Computed values

We ran DFT (PBEsol) on a (111)-oriented cubic Fe$_3$As surface (Pm$\bar{3}$m) (4.1 Å thick film) and found that its surface energy is 1.42 J/m2.
When a (11$\bar{2}$0)-oriented hexagonal Nb$_4$AlC$_2$As surface (P$\bar{6}$m2) (4.8 Å thick film) is calculated with DFT (r2SCAN), the surface energy is 2.37 J/m2.